Simulation summary

CdSiAsP in Cc / r2SCAN+rVV10 / G-modulus: 38 GPa / Young's modulus (Y): 98 GPa
Cl in Cmce / hybrid DFT (HSE06) / formation energy from the elements: -0.03 eV/atom